According to PBEsol, Y3ZrRh4 (P4/mmm) (-2% biaxial strain in the (001) plane) (remark: doubtful) has an elastic strain energy of 10.74 meV per atom.
According to GFN1-xTB (tight binding), Sn4CSi3 (Amm2, orthorhombic) ((001) plane strained biaxially by +1%, remaining dimensions unchanged) has an elastic strain energy of 2.501 meV per atom and a mean in-plane stress σ∥ (positive = tensile) of 1.679 GPa.
According to r2SCAN, BaGe4O9 (P321, trigonal) ((11-20)-plane biaxial strain: +0.8%) has an elastic strain energy of 0.941 meV per atom and a mean in-plane stress σ∥ (positive = tensile) of 1.408 GPa.
At the CHGNet 0.3.0 (machine-learned potential) level, InHfTi2N4 (P2/m, monoclinic) (strained +2.25% in shear between [001] and [010]) shows an elastic strain energy of 0.575 meV per atom and a σ_shear of 0.785 GPa.
According to PET-OMat-S+D3(BJ) (machine-learned potential), Ga3AlAs3Sb (R3m, rhombohedral) ((0001)-plane biaxial strain: +1.2%) has an elastic strain energy of 3.012 meV per atom and a mean in-plane stress σ∥ (positive = tensile) of 1.605 GPa.
According to SevenNet-0 (machine-learned potential), In2GaAs3 (C2/m, monoclinic) ((001)-plane biaxial strain: -2%) (remark: doubtful: this method may have relaxed the cell to another structure than the given one) has an elastic strain energy of 5.056 meV per atom and a mean in-plane stress σ∥ (positive = tensile) of -1.805 GPa.
At the TPSS level, zinc-blende InSb (F-43m) (+1.6% biaxial strain in the (110) plane) shows an elastic strain energy of 3.433 meV per atom and a mean in-plane stress σ∥ (positive = tensile) of 1.177 GPa.
According to SevenNet-l3i5 (machine-learned potential), Cs2Cu2Cd2Se3S (Cm) (+2.25% uniaxial strain along [100]) has an elastic strain energy of 0.926 meV per atom and a σ_uniaxial (tensile > 0) of 0.425 GPa.
According to PBEsol, tetragonal LaVO4 (I41/amd) (+2.25% biaxial strain in the (001) plane) has an elastic strain energy of 7.870 meV per atom and a mean in-plane stress σ∥ (positive = tensile) of 3.800 GPa.
At the r2SCAN+SOC level, Pt7Al (Fm-3m) (+3% uniaxial strain along [111]) shows an elastic strain energy of 9.853 meV per atom and a σ_uniaxial (tensile > 0) of 6.828 GPa.
At the r2SCAN level, CdZn2STe2 (C222) (+1% biaxial strain in the (001) plane) shows an elastic strain energy of 1.322 meV per atom and a mean in-plane stress σ∥ (positive = tensile) of 0.845 GPa.
According to MACE-MPA-0+D3(BJ) (machine-learned potential), Cu4Sb4Se3STe4 (Pm, monoclinic) ((001)-plane biaxial strain: -3%) has an elastic strain energy of 9.396 meV per atom and a mean in-plane stress σ∥ (positive = tensile) of -1.997 GPa.
According to PBEsol, inverse perovskite Ti3InN ((001)-plane biaxial strain: +1%) has an elastic strain energy of 0.283 meV per atom and a mean in-plane stress σ∥ (positive = tensile) of 1.022 GPa.
According to revTPSS, Cu2GaAlO4 (P-3m1, trigonal) ((0001)-plane biaxial strain: -0.8%) has an elastic strain energy of 1.792 meV per atom and a mean in-plane stress σ∥ (positive = tensile) of -2.591 GPa.
At the PBEsol level, stannite Cu2HgSnTe4 (+1.2% [001] uniaxial strain) shows an elastic strain energy of 0.428 meV per atom and a σ_uniaxial (tensile > 0) of 0.410 GPa.
According to r2SCAN, Rb2GeClBr5 (I4mm) (+2.4% biaxial strain in the (001) plane) has an elastic strain energy of 1.867 meV per atom and a mean in-plane stress σ∥ (positive = tensile) of 0.393 GPa.